First-principles data

Within learned potential, on a structure that it relaxed and DFT didn't, the (111) facet of Sn2Ni3Mn2 (P-4m2, tetragonal) is found to have an adsorption energy of H by a learned potential, on a structure that it relaxed and DFT didn't of -0.66 eV. Within learned potential, on a structure that it relaxed and DFT didn't, the (102) surface of LaCuBiAs (P4/nmm) is found to have an adsorption energy of H by a learned potential, on a structure that it relaxed and DFT didn't of -0.24 eV, an adsorption energy of CH3 by a learned potential, on a structure that it relaxed and DFT didn't of 0.41 eV and an adsorption energy of H less that of CH3 by a learned potential, on a structure that it relaxed and DFT didn't of -0.65 eV.